DFT (LDA) run on Pb₃Mg₂S₃Se₂ (No. 166), +2% biaxial strain in the (10-10) plane finished: total energy per atom referenced to zero strain = 6.058 meV/atom, mean in-plane stress σ∥ (positive = tensile) = 2.139 GPa
PET-MAD-S 1.6 (machine-learned potential) run on Föppl-structure lithium peroxide, +1.6% biaxial strain in the (10-10) plane finished: total energy per atom referenced to zero strain = 2.326 meV/atom, mean in-plane stress σ∥ (positive = tensile) = 2.852 GPa